methylated amorphous SiO2 (a model of SiOCH), with 2.8 Si-CH3 and 1.4 OH per nm², bis(cyclopentadienyl)ruthenium adsorbed on a full inhibitor layer of (dimethylamino)trimethylsilane (bound by SiMe3(NMe2) + H* → SiC3H9* + C2H7N; 0.7 per nm²), 1.45 nm² cell, gas at 10 Pa by transition-state theory on optB88-vdW//r2SCAN+rVV10 (remark: not checked against measurements; one patch of a glass that a learned potential made; the slab may have a lower form; with estimated vibrations) → log10 of the equilibrium fractional coverage of the molecular (non-dissociated) precursor state at 250 °C, ignoring its reactions -5.6
interstitial carbon at the commensurate Ti(0001)/RuAl(110) interface, one solute atom per 1.26 nm², matched at 10:18 surface cells, rotated by 5.3°, Ti strained by -2.2% and -4.2% by RPBE (remark: the same calculation in r2SCAN missed its lab check; an idealized interface, with no sites tried inside the Ti; a lower, rearranged form isn't counted; the conductor would break within itself first) → effect of solute on work of separation, per solute atom, Rice-Wang (positive = cohesion-enhancing, negative = embrittling), RuAl-side fracture surface carrying the solute 0.45 eV
gaseous AlCpMe2, name: (cyclopentadienyl)dimethylaluminium by ωB97X-D3(BJ) → shortest Al–C bond length (central atom to ligand) 1.963 Å, longest center-to-ligand Al–C distance 2.338 Å, angle between two Al–C bonds 111 deg, min ∠(C–Al–Cp) 123 deg, widest C-Al-Cp bond angle 126 deg
cubic Rh in Fm$\bar{3}$m, freestanding 0.76-nm-thick (100)-oriented thin film, 4 atomic layers, with 6.9 O atoms/nm² adsorbed in an ordered layer on the top face, 300 K, current along [001] by r2SCAN meta-GGA (remark: not checked against measurements) → ballistic Landauer conductance per width 14.2 G₀/nm, ballistic conductance per unit area 1.45 ×10¹⁵ S/m², (G$_{bal}$/A)/(G$_{bal}$/A)_bulk 0.608, relative conductivity σ/σ$_{bulk}$ (constant-τ approximation, same τ for both) 0.347